a-SiO2 terminated by OH at an areal density of 4.1 nm⁻², band of the bend of OH bonded to Si (the highest in wavenumber of 3 such; one mode per cell) at the reacting site before the step O-H* + SiMe3(OEt) → O-SiMe2(OEt)* + CH4, A_cell = 1.5 nm² by r2SCAN+rVV10 (remark: such values missed their lab check in r2SCAN+rVV10; one small patch, and a learned potential made the glass) => harmonic normal-mode frequency 1142 1/cm, ω_harm (D in place of H) 856 1/cm